1. Hf4S3Se3Te2 in P1, neutral Te-on-Se antisite (site 2 of 3), 24-atom cell: rVV10 (remark: doubtful: it relaxed to a cell whose proportions differ from the given one's by over 8%) density of states within about 0.4 eV of the Fermi level 0.223 states/eV per atom
2. ZnVAlO4 in Imma, neutral Al_Zn, 28-atom cell: SOGGA density of states within about 0.4 eV of the Fermi level 0.296 states/eV per atom, spin polarisation near the Fermi level 98.77 %, net spin moment of the cell 9 μB, largest spin moment on one atom 2.039 μB
3. PuIr2 in Fd-3m: r2SCAN density of states within about 0.4 eV of the Fermi level 1.564 states/eV per atom, spin polarisation near the Fermi level 68.81 %, largest spin moment on one atom 5.024 μB
4. In3AsS2 in Immm, neutral V_S, 30-atom cell: PBEsol density of states within about 0.4 eV of the Fermi level 0.287 states/eV per atom
5. SrPtZn in P4/nmm: r2SCAN+SOC density of states within about 0.4 eV of the Fermi level 0.336 states/eV per atom
6. ZrAgZn2 in P4/mmm, W_Zr, 1 in 8: HSE06 density of states within about 0.4 eV of the Fermi level 0.405 states/eV per atom
7. SrAu8Ag3 in Cm, Li_Ag (next to 4 Ag and 12 Au), 16.7% Li: r2SCAN density of states within about 0.4 eV of the Fermi level 0.263 states/eV per atom
8. FeGe2 in I4/mcm, Cr substituting for Ge, 1 in 16: r2SCAN density of states within about 0.4 eV of the Fermi level 0.445 states/eV per atom, spin polarisation near the Fermi level -4.85 %, largest spin moment on one atom 3.250 μB
9. TaW3S4Se4 in Cm, As_Se (site 4 of 4), 1 in 8: HISS density of states within about 0.4 eV of the Fermi level 0.181 states/eV per atom
10. Ca4Au2Ge in R-3m: r2SCAN density of states within about 0.4 eV of the Fermi level 0.357 states/eV per atom
11. ε-TaN in P-62m: vdW-DF-C09 density of states within about 0.4 eV of the Fermi level 0.106 states/eV per atom
12. MgY3Ag4 in P4/mmm, neutral V_Ag, 32-atom cell: r2SCAN density of states within about 0.4 eV of the Fermi level 0.700 states/eV per atom
13. Sr2ZnIn2 in C2/m, Ga substituting for Zn, 1 in 6: HSE06 density of states within about 0.4 eV of the Fermi level 0.525 states/eV per atom
14. Ca2AgAl7 in P-4m2, Cu_Ag, 1 in 4: r2SCAN density of states within about 0.4 eV of the Fermi level 0.235 states/eV per atom
15. Zr2PtNi2 in P4/mbm, Pd_Pt, 1 in 6: HSE06 density of states within about 0.4 eV of the Fermi level 0.469 states/eV per atom
16. LaYAgCu in F-43m: PBEsol density of states within about 0.4 eV of the Fermi level 0.944 states/eV per atom
17. ordered TiS1.5Te0.5 in Pm: optB88-vdW density of states within about 0.4 eV of the Fermi level 0.397 states/eV per atom
18. CaY8 in I4/mmm, neutral V_Y (next to 2 Ca and 10 Y), 27-atom cell: r2SCAN+D3(BJ) density of states within about 0.4 eV of the Fermi level 1.572 states/eV per atom
19. La4Ni3Sb8 in P-4m2, neutral V_Sb (site 3 of 4), 30-atom cell: r2SCAN+rVV10 density of states within about 0.4 eV of the Fermi level 0.638 states/eV per atom
20. NiAs-type TiSe, Sb_Ti, 1 in 18: PBEsol density of states within about 0.4 eV of the Fermi level 0.675 states/eV per atom
21. KCu4S3 in P4/mmm: LDA density of states within about 0.4 eV of the Fermi level 0.461 states/eV per atom
22. face-centered cubic Au, Ca_Au, 1.85% Ca: r2SCAN density of states within about 0.4 eV of the Fermi level 0.277 states/eV per atom
23. Ca3Ga5 in P21/m, Si substituting for Ga (site 1 of 3), 1 in 20: WC density of states within about 0.4 eV of the Fermi level 0.322 states/eV per atom
24. ZrTiSe4 in P2/m, Pt substituting for Ti, 1 in 4: r2SCAN density of states within about 0.4 eV of the Fermi level 0.152 states/eV per atom
25. Ca2Zn3Ga4Si in C222, Hg_Ga (site 2 of 3), 1 in 12: OFR2 density of states within about 0.4 eV of the Fermi level 0.265 states/eV per atom
26. TiFe4In in F-43m, neutral V_Ti, 24-atom cell: PBEsol (remark: doubtful) density of states within about 0.4 eV of the Fermi level 0.878 states/eV per atom, spin polarisation near the Fermi level -11.51 %, net spin moment of the cell 25.98 μB, largest spin moment on one atom 1.809 μB
27. V3W5 in P4/mmm, neutral W vacancy (next to 5 V and 9 W), 32-atom cell: optPBE-vdW density of states within about 0.4 eV of the Fermi level 0.742 states/eV per atom
28. V2CS2 in R-3m, Bi substituting for S, 1 in 14: vdW-DF-cx density of states within about 0.4 eV of the Fermi level 0.414 states/eV per atom
29. 4H(a)-TaSe2: BEEF-vdW density of states within about 0.4 eV of the Fermi level 0.661 states/eV per atom
30. Sc3CoAg2 in Cmmm, neutral Sc vacancy (14-fold site), 36-atom cell: PBEsol density of states within about 0.4 eV of the Fermi level 0.753 states/eV per atom
31. ZrNb3Al2C2 in P3m1: r2SCAN+D3(BJ) density of states within about 0.4 eV of the Fermi level 0.341 states/eV per atom
32. Ge6Si5C in Pmm2, In_Si (site 2 of 5), 1 in 20: PBEsol density of states within about 0.4 eV of the Fermi level 0.115 states/eV per atom